First-principles data

surface step TiI4* + SiI3* → TiI3* + SiI4* on the silicon-terminated (111) face of C54 TiSi2 | r2SCAN+rVV10//rev-vdW-DF2 (remark: the same calculation in rev-vdW-DF2 missed its lab check; close to its periodic image, so may depend on the cell's size) | E_act vs. separately adsorbed reactants 0.75 eV
aqueous [PtCl2(OH)4]²⁻, octahedral, singlet | ωB97M-V/SMD//B3LYP-D4 with no outer waters | HOMO level -9.216 eV | lowest unoccupied molecular orbital (LUMO) energy (state may be diffuse) 0.305 eV | solvation energy from a continuum solvent model -829.4 kJ/mol | dipole moment about the center of mass 2.41 D
α-cristobalite SiO2(101) with 4.9 single silanols per nm², reaction O-MoCl4* + H2 → O-MoHCl3* + HCl (co-reactant's ligand exchange; following O-H* + MoCl5 → O-MoCl4* + HCl; the grafted Mo is bonded to one O of the surface), 1.63 nm² cell | r2SCAN+rVV10 (remark: this method missed its lab check on barriers) | surface reaction barrier from the adsorbed reactant, E_act 0.91 eV | transition-state energy relative to the separated reactants 0.84 eV | Ea,rev (from adsorbed products) 0.28 eV | energetic span of the reaction path, desorption included (largest rise from any state to a later one) 0.99 eV
InGaZnO4 in the amorphous state, In atom (neighbours O at 2.06, 2.08, 2.15 and 2.27 Å; nearest metal Ga at 3.08 Å; 1.99 Å from the defect) with the most spin in its sphere at an O vacancy (charge +1; the missing O was bonded to 2 In, 1 Ga and 1 Zn; nearest metals In at 2.0 Å, Zn at 2.2 Å, Ga at 2.3 Å, In at 2.8 Å and Zn at 3.2 Å) | HSE06 on r2SCAN geometries (remark: a learned potential made the glass; it may ionize in a larger cell; this form is never the stable one in HSE06) | s-orbital spin population in the atom's PAW sphere 0.119 electrons | np↑ − np↓ within the atomic PAW sphere 0.068 electrons | d-projected spin population within the atomic PAW sphere 0.007 electrons
gaseous Pb(OH)2, name: dihydroxolead | ωB97M-V without VV10//ωB97X-D3(BJ) (remark: not checked against measurements) | isotropic static electronic polarizability 7.51 Å³
aqueous equilibrium [Sc(H2O)7]³⁺ + F⁻ ⇌ [ScF(H2O)5]²⁺ + 2 H2O | PBE0-D3(BJ)/SMD//B3LYP-D4 with 12 explicit outer waters (remark: the same calculation in ωB97M-V/SMD missed its lab check; the method's mean absolute error on like measurements is 2.2 log units) | log stability constant (log₁₀ K) at 25 °C 7.9
Ga2O3 in the amorphous state, Ga atom (with a share of the trapped electrons; neighbours O at 1.90, 1.94, 2.07 and 2.34 Å; nearest metal Ga at 2.46 Å; 1.66 Å from the defect) at an O vacancy (charge 0; the missing O was bonded to 3 Ga; nearest metals Ga at 1.1 Å, Ga at 1.7 Å, Ga at 2.6 Å, Ga at 3.1 Å and Ga at 3.5 Å) | LAK on r2SCAN geometries (remark: such values missed their lab check; a learned potential made the glass) | nuclear quadrupole coupling constant C_Q of ⁷¹Ga -27.3 MHz | asymmetry ηQ of the quadrupole coupling tensor 0.54
Si-for-Ni substitution at the (110) twin boundary of MnP-structure NiSi, solute coverage 1.47 atoms/nm² | r²SCAN (remark: not checked against measurements) | segregation energy at the most favorable site relative to the corresponding bulk NiSi site, negative if segregating -0.44 eV
(Ca, Zr)-codoped w-AlN with Ca on 8.33% and Zr on 8.33% of cation sites, (0001) film, -1% biaxial strain, one Al40Ca4Zr4N48 SQS | PBEsol (remark: not checked against measurements) | unit-cell parameter a 3.181 Å | unit-cell dimension along the c axis 5.090 Å
aqueous cleavage of the Si-O bond of Si(OH)3-OAl(OH)3⁻ (a cluster model of a silicate of Al) by acid hydrolysis with H3O⁺, 1 M etchant, 3 more waters treated explicitly, associative channel | LC-ωPBE-D3(BJ)/SMD//B3LYP-D4 (remark: this method missed its lab check; the metal has fewer neighbors than in many solids, so may react far more easily than its film; the metal may hold too few waters; forms with a further bridge, which can be much lower, were left out) | activation free energy at 25 °C (largest rise from the reactants or any earlier minimum) 81.9 kJ/mol | log10 of the Eyring rate constant per bond (s⁻¹) at 25 °C and 1 M etchant -1.5
Langmuir–Hinshelwood step NH3* + O* → NH2* + OH* on the (0001) surface of Ru precovered with 7.9 O per nm², 1.02 nm² surface supercell | rev-vdW-DF2 (remark: this method missed its lab check on clean surfaces' barriers; a lower minimum lies just before the saddle; no saddle was found on the path) | activation energy along the proposed path, from separately adsorbed reactants 1.16 eV
cubic SrTiO3 (space group Pm-3m), substitutional Na on the Ti site (Na_Ti) | r²SCAN | Bader charge of the Na atom in charge state -1 0.84 e | Bader charge of the Na atom in charge state -3 0.85 e